When Na_Si in 4H-CSi (4H structure, k site of the Si sublattice, charge state 0, 2S = 3, n_def = 1e20 cm⁻³, isotropic average) is calculated with r2SCAN + T-matrix and Boltzmann transport (remark: this method missed its lab check; leaves out scattering by the defect's spin or reorientation; the change in the bonds probably reaches beyond the atoms calculated), the lattice thermal conductivity at room temperature with defect scattering from the mass difference only is 418 W/(m·K) and the phonon thermal conductivity at room temperature with defect-induced force-constant changes but no mass difference is 174 W/(m·K).